Compound	Symmetry	System	Functional	Remark	Result
FeCo5Ga4	P4/mmm	-	PBEsol+DMFT	-	largest long-lived d-shell local moment in the paramagnetic state 2.519 μB; max. d-shell μ_inst 2.744 μB
Pd3Zn	Fm-3m	-	PBEsol+DMFT	-	largest long-lived d-shell local moment in the paramagnetic state 0.040 μB; max. d-shell μ_inst 0.570 μB; quasiparticle mass enhancement 1.024
Co9ZnGa2	P4/mmm	at 12 GPa	PBEsol+DMFT	-	largest long-lived d-shell local moment in the paramagnetic state 0.683 μB; max. d-shell μ_inst 1.523 μB; quasiparticle mass enhancement 2.110
MnIr4CuGe2	P4/mmm	-	PBEsol+DMFT	not the ground state	largest long-lived d-shell local moment in the paramagnetic state 3.786 μB; max. d-shell μ_inst 3.907 μB
MnFe5Pt2	Pmmm	-	PBEsol+DMFT	-	largest long-lived d-shell local moment in the paramagnetic state 3.660 μB; max. d-shell μ_inst 3.806 μB
SnMn2SeS2	C2/m	on the lattice of SnPt2SeS2	PBEsol+DMFT	-	largest long-lived d-shell local moment in the paramagnetic state 4.356 μB; max. d-shell μ_inst 4.415 μB
CoCu5	P2/m	-	PBEsol+DMFT	-	largest long-lived d-shell local moment in the paramagnetic state 0.963 μB; max. d-shell μ_inst 1.602 μB; quasiparticle mass enhancement 2.376
Mn3NP	Cmcm	-	PBEsol+DMFT	-	largest long-lived d-shell local moment in the paramagnetic state 1.802 μB; max. d-shell μ_inst 2.536 μB
CrNi6Sb	P4/mmm	-	PBEsol+DMFT	-	largest long-lived d-shell local moment in the paramagnetic state 2.836 μB; max. d-shell μ_inst 3.279 μB
CrIr2Ni9	P4/mmm	-	PBEsol+DMFT	-	largest long-lived d-shell local moment in the paramagnetic state 3.339 μB; max. d-shell μ_inst 3.642 μB
Mn2Pd3Ni	C2/m	-1.6% uniaxial strain along [010]	PBEsol+DMFT	-	largest long-lived d-shell local moment in the paramagnetic state 4.002 μB; max. d-shell μ_inst 4.087 μB
BaYMn2O6	P4/mmm	-	PBEsol+DMFT	-	largest long-lived d-shell local moment in the paramagnetic state 3.368 μB; max. d-shell μ_inst 3.551 μB